DFT results

crystal & symmetry & functional & valence-band spin splitting [meV] & spin-splitting parameter α of the valence band [eV Å] & conduction-electron spin splitting [meV] & SOC-induced spin-splitting parameter α (conduction band) [eV Å] \\
\hline
ordered Ba$_{3}$Sb$_{1.5}$As$_{0.5}$ & P2$_{1}$/c & r²SCAN + spin-orbit coupling & 0.00 & 0.00 & 0.00 & 0.00 \\